* Mn<sub>4</sub>CoPtNi<sub>4</sub> (P4/m): PBEsol (remark: not the ground state; doubtful) E<sub>MAE</sub> (easy axis > 0) -0.045 meV per atom, MCA energy density (+ easy axis, − easy plane) -0.626 MJ/m³
* MnFe<sub>4</sub>Co<sub>2</sub>Pd (I4/mmm): rVV10 (remark: doubtful) E<sub>MAE</sub> (easy axis > 0) 0.022 meV per atom, MCA energy density (+ easy axis, − easy plane) 0.288 MJ/m³
* Co<sub>2</sub>Pt (P-3m1), +2% biaxial strain in the (0001) plane: WC (remark: doubtful) E<sub>MAE</sub> (easy axis > 0) 0.013 meV per atom, MCA energy density (+ easy axis, − easy plane) 0.168 MJ/m³
* TaIrCo4 (F-43m), +0.75% biaxial strain in the (001) plane: LDA (remark: doubtful) E<sub>MAE</sub> (easy axis > 0) 0.024 meV per atom, MCA energy density (+ easy axis, − easy plane) 0.338 MJ/m³, orbital magnetic moment of the most magnetic element 0.041 μB, strain energy 1.868 meV per atom, ⟨σ<sub>∥</sub>⟩ (tension positive) 3.446 GPa
* FePt<sub>2</sub>Ga (I4/mmm), +1% uniaxial strain along [001]: PBEsol (remark: doubtful: differences from other cells or methods may come from unequal k-meshes, smearings or other settings) E<sub>MAE</sub> (easy axis > 0) -0.642 meV per atom, MCA energy density (+ easy axis, − easy plane) -7.361 MJ/m³
* MnCoCd<sub>2</sub> (P4/mmm): PBEsol (remark: doubtful) E<sub>MAE</sub> (easy axis > 0) -0.022 meV per atom
* PdNi<sub>2</sub> (P-3m1): LDA (remark: doubtful) E<sub>MAE</sub> (easy axis > 0) 0.095 meV per atom, MCA energy density (+ easy axis, − easy plane) 1.303 MJ/m³
* CoPd<sub>5</sub> (P-6m2), -0.8% biaxial strain in the (0001) plane: PBEsol (remark: doubtful) E<sub>MAE</sub> (easy axis > 0) 0.041 meV per atom, MCA energy density (+ easy axis, − easy plane) 0.475 MJ/m³